Compound	Space group	System	Functional	WF [eV]
Sn4Cu4Sm3	No. 71	(011) surface	r²SCAN	3.84
Pt3Ac4Te	No. 194	(0001) surface	r²SCAN	4.71
Zr2ZnAl3	R-3m	(12-32) surface	r²SCAN	3.94
YLa4Te7	No. 12	(101) surface	r²SCAN+rVV10	4.10
D019 Ir3W	-	(0001) surface	r²SCAN	5.42
Al11La	No. 141	(100) surface	r²SCAN	3.65
W4Nb	No. 12	(40-1) surface	r²SCAN	4.70
Ni3W	No. 59	(100) surface, NM calculation	GGA-PBEsol	5.22